Simulation summary

When Sc2PCl3 (P4/mmm) is calculated with PBE, the density is 2.741 g/cm³, the mean distance to the nearest neighbour is 2.544 Å, the lattice constant a is 5.240 Å, the lattice constant c is 5.012 Å and the mean distance from the Cl site to its first shell of neighbours is 2.563 Å. When ScCu₃Se₃ (R-3) (pressure: 15 GPa) is calculated with PBEsol, the volume is 15.4 Å³/atom. When CuPt-ordered InGaP2 (R3m) (+1% uniaxial strain along [0001]) is calculated with GLLB-SC, the electron effective mass is 0.11 m_e. In experiments on InGaP2 (partially ordered, R3m), the electron mass is 0.08 m_e (film, from linear shift of interface free-electron to acceptor line in GaAs/InGaP2 heterostructure, magneto-photoluminescence). We ran PET-MAD-S 1.6 (machine-learned potential) on HfTaMoC₃ (P-3m1) (uniaxially strained by -0.75% along [11-20]) and found that its energy relative to the unstrained cell is 0.622 meV/atom and its uniaxial stress, positive in tension is -2.378 GPa.